First-principles data

Within optB88-vdW//rev-vdW-DF2, the reaction Al(CH3CH(CH2)CH3)3* → Al(CH3CH(CH2)CH3)2* + CH3CH(CH2)CH3* on Al-terminated θ-CuAl2(001) precovered with 1.6 Me-amd per nm² (1.83 nm² cell, Me-amd: N,N'-dimethylacetamidinate) (remark: the same calculation in rev-vdW-DF2 missed its lab check on clean surfaces' barriers) is found to have an E_TS − E_IS, with the adsorbed reactant as initial state of 0.32 eV and an E_TS relative to the gas-phase reactant of -1.51 eV.
Within r2SCAN on HSE06 geometries, a Sb_{Si}-Au_{Si} pair in diamond cubic Si (charge +1, spin 1/2, about Cs symmetry, nucleus: Si with 4 Si at 2.35 to 2.37 Å, 6.07 Å from the atom with the most spin, mean of 2 alike) (remark: the ground state is unsure) is found to have an integrated spin magnetization in the atom's Voronoi volume of 0.033 electrons.